When phenakite (beryllium orthosilicate) is calculated with r²SCAN, the density is 2.97 g/cm³, the signed distance to the hull of all other phases (positive above) is -15 meV per atom and the atomization energy per atom is 6.39 eV/atom. Experiment gives Be2SiO4 (R-3) a density of 2.95 g/cm³ (phenakite, specific gravity).

When VO [C2/m] is calculated with r²SCAN, the E_f is -2.20 eV/atom. Measurements on VO (face-centred cubic, Fm-3m) find a formation enthalpy of -431.8 kJ/mol (298 K).